Simulation summary

monoclinic CoNi5Al6 in P2/m, No. 10, (001)-plane biaxial strain: -0.8%
functional: DFT (PBE)
longest distance from Co to its first shell of neighbours: 2.487 Å
strain normal to the (001) plane: 0.971 %

orthorhombic BaSrHfTiO6 in Pmmm, No. 47
functional: r2SCAN meta-GGA
volume: 13.3 Å³ per atom